Crystal & Space group & Case & Functional & Lattice energy in HSE06+MBD [kJ/mol] \\
\hline
SiTe4O4F20 & I-4 & scheme: MBD, parts: molecules & HSE06+MBD (on r2SCAN+rVV10's structures) & 58.6 \\